When gaseous [InBr3]2 (name: indium tribromide dimer) is calculated with ωB97M-V without VV10//ωB97X-D3(BJ), the dipole moment is 0.01 D.